## FeCo3Al2 (P4/mmm), (103) surface
RPBE results
WF: 4.65 eV

## carbon dioxide (R$\bar{3}$c)
r²SCAN results
bulk elastic modulus: 7 GPa
measured: CO2 (I, Pa-3): bulk modulus = 6.1 GPa